Simulation summary

Formula, Space group, Case, Theory, Drude plasma energy ħω_p [eV]
KCu4S3, P4/mmm, -, "r2SCAN+rVV10, from the optical spectrum", 2.23
Zr2PTe2, R-3m, -, "r2SCAN+rVV10, from the optical spectrum", 3.62
orthorhombic CsZr2Te6, Immm, -, "r2SCAN+rVV10, from the optical spectrum", 3.97
tetragonal Li4PtH4, I4/m, -, "r2SCAN+rVV10, from the optical spectrum", 5.00
BaTh2Sb4Te2, I4/mmm, -, "r2SCAN+rVV10, from the optical spectrum", 4.64
orthorhombic LiMg2In2, Cmcm, -, "r2SCAN, from the optical spectrum", 5.67
orthorhombic Mg2ZnGa2, Fdd2, "wavelength: 250, thickness: 10", "PBEsol, from the optical spectrum", 6.32
tetragonal dicopper antimonide (Cu2Sb), P4/nmm, -, "r2SCAN, from the optical spectrum", 6.53
tetragonal SrMgSn3, I4mm, -, "r2SCAN, from the optical spectrum", 5.47
Pt8Si, Cmmm, -, "r2SCAN, from the optical spectrum", 5.61
orthorhombic SrInGa, Pnma, -, "r2SCAN, from the optical spectrum", 2.55
tetragonal Pt3Ga4Ge2, I4/mmm, -, "r2SCAN, from the optical spectrum", 6.40